DFT results

Formula; Case; Method; Remark; Overall reaction energy per atom removed [eV]
MgCl₂(101̄4) slab; reaction Mg* + 2 Cl* + 2 Hacac(g) → Mg vacancy + Mg(acac)2(g) + 2 HCl(g) at a top Mg atom (originally bonded to 5 Cl), surface area of 1.56 nm² per cell; r2SCAN+rVV10; this method missed its lab check on which materials etch; 2.21